silanol-terminated α-quartz SiO<sub>2</sub>(0001) slab (geminal SiOH: 9.7 nm⁻²), C atom (in a molecule with no bond to the surface; bonded to 2 O and C) of intact adsorbed acetic acid, θ = 0.70 nm⁻²; r2SCAN on r2SCAN+rVV10 geometries; C Bader charge (ground state) 1.58 e